When trigonal Te (P3<sub>1</sub>21) ((0001) biaxial strain, ε = -1%) is calculated with LDA, the E<sub>strained</sub> − E<sub>unstrained</sub> is 1.045 meV/atom and the direction-averaged in-plane stress σ<sub>ip</sub> (positive for tension) is -0.519 GPa.
When Sr2TiSnO6 (I4/m) (+1.2% biaxial strain in the (001) plane) is calculated with rigid-ion Morse (force field) (remark: doubtful), the mean atomic volume is 13 Å³/atom.